First-principles data

With MACE-MPA-0 (machine-learned potential), we obtain for GeO8SnTa2 (space group I-4) (remark: doubtful: the cell and its end members may not have kept one structure) an energy relative to the composition-weighted average of Sn3GeO8 and Ta3GeO8 in their I-42m forms of -60.11 meV/atom.